gallium arsenide, Pt atom occupying a Ga lattice site, charge +1, spin 1, about Cs symmetry, nucleus: As with 4 Ga at 2.45 to 2.46 Å, 6.2 Å from the atom with the most spin, mean of 2 alike, the higher in isotropic coupling's size of 2 such by r2SCAN on HSE06 geometries (remark: the ground state is unsure; sensitive to the k-mesh) → C_Q(⁷⁵As) 13.0 MHz, Voronoi atomic spin population ρ 0.027 electrons